Computed values

formula, symmetry, case, method, result, measured
ordered In0.5Ga0.5S0.5Se0.5, P63mc, [1-100]–[0001] shear strain: +1.5%, r2SCAN+D3(BJ), lowest optical phonon frequency at Γ (imaginary shown as negative) 17.65 cm^-1, -
CaReF6, R-3m, on the lattice of SrReF6, PBEsol, lowest optical phonon frequency at Γ (imaginary shown as negative) 78.71 cm^-1, -
tetragonal WO3, P4/ncc, -1.5% uniaxial strain along [110], HSE06, lowest optical phonon frequency at Γ (imaginary shown as negative) -146.2 cm^-1, -
ordered CaCu2Te1.5Se0.5, Cm, P = 3 GPa, r2SCAN, lowest optical phonon frequency at Γ (imaginary shown as negative) 40.43 cm^-1, -
ordered Ga0.5Al0.5P0.25As0.75, Cm, -, r2SCAN, lowest optical phonon frequency at Γ (imaginary shown as negative) 73.40 cm^-1; average electronic part of the relative permittivity 9.281; isotropically averaged refractive index n(λ → ∞) 3.046, -
KIrS2, R3m, +1.5% strain applied along the [0001] axis, LDA, lowest optical phonon frequency at Γ (imaginary shown as negative) 115.1 cm^-1, -
Ba3Sr, Cmmm, -, PET-OMat-S (machine-learned potential), lowest optical phonon frequency at Γ (imaginary shown as negative) 14.41 cm^-1, -
Pb3Sn2SeTe4, R-3m, "biaxial ε∥ = +1.6%, (11-20) plane", HSE06, lowest optical phonon frequency at Γ (imaginary shown as negative) -43.11 cm^-1, -
Pd2AuZn3, P4/mmm, at 2.5 GPa, PET-MAD-S 1.6 (machine-learned potential), lowest optical phonon frequency at Γ (imaginary shown as negative) 62.20 cm^-1, -
MgBeZnSe3, P3m1, [1-100]–[0001] shear strain: +2.4%, PBEsol, lowest optical phonon frequency at Γ (imaginary shown as negative) 43.01 cm^-1; average electronic part of the relative permittivity 6.040; isotropically averaged refractive index n(λ → ∞) 2.458, -
ordered SnMoS0.5Se3.5, P3m1, -, r2SCAN+rVV10, lowest optical phonon frequency at Γ (imaginary shown as negative) -33.54 cm^-1, -
PbTiF6, Fm-3m, in the CaTiF6 lattice, HSE06, lowest optical phonon frequency at Γ (imaginary shown as negative) -127.8 cm^-1, -
KNa2Sb, Fm-3m, "biaxial ε∥ = -1.6%, (001) plane", PBEsol, "lowest optical phonon frequency at Γ (imaginary shown as negative) 88.75 cm^-1; isotropic average of the lattice thermal conductivity tensor at 300 K 1.384 W m-1 K-1; basal-plane (⊥ c) lattice thermal conductivity at T = 300 K 1.395 W m-1 K-1; c-axis κ_lat at 300 K 1.361 W m-1 K-1; κl,avg (300 K, no isotope scattering) 1.386 W m-1 K-1", -
tetragonal BaO2, I4/mmm, "+1.5% [001] uniaxial strain, lateral dimensions fixed", r2SCAN, lowest optical phonon frequency at Γ (imaginary shown as negative) 156.0 cm^-1; average electronic part of the relative permittivity 3.326; isotropically averaged refractive index n(λ → ∞) 1.824; ne − no 0.047, "unstrained BaO2 (I4/mmm): refractive index 1.775 (at 589 nm, middle principal value)"
Gd3RbTl2S6, C2/m, -, PBEsol, lowest optical phonon frequency at Γ (imaginary shown as negative) 24.26 cm^-1, -
TiPtCu, P4/nmm, -, HSE06, lowest optical phonon frequency at Γ (imaginary shown as negative) 95.53 cm^-1, -
PdMnO2, R-3m, -, PET-OMat-S (machine-learned potential), lowest optical phonon frequency at Γ (imaginary shown as negative) -203.4 cm^-1, -
Pt2AuCu, P4/mmm, on the lattice of Ni2AuCu, HSE06, lowest optical phonon frequency at Γ (imaginary shown as negative) 129.4 cm^-1, -
CoNi2Ga3, P4/mmm, P = 4 GPa, r2SCAN, lowest optical phonon frequency at Γ (imaginary shown as negative) 115.0 cm^-1, -
HfCoZn, Cmcm, "+1.5% [100] uniaxial strain, lateral dimensions fixed", PBEsol, lowest optical phonon frequency at Γ (imaginary shown as negative) 116.1 cm^-1, -
LiCdCl3, Pm-3m, -, CHGNet 0.3.0 (machine-learned potential), lowest optical phonon frequency at Γ (imaginary shown as negative) -232.3 cm^-1, -
Pd2AgSn, P4/mmm, -, PBEsol, lowest optical phonon frequency at Γ (imaginary shown as negative) 103.5 cm^-1, -
ordered In0.4Al0.6P, I-4m2, P = 2 GPa, LDA, lowest optical phonon frequency at Γ (imaginary shown as negative) 55.93 cm^-1, -
CaSn2Se3, Immm, [001]–[010] shear strain: +1.5%, LDA, lowest optical phonon frequency at Γ (imaginary shown as negative) 53.66 cm^-1, -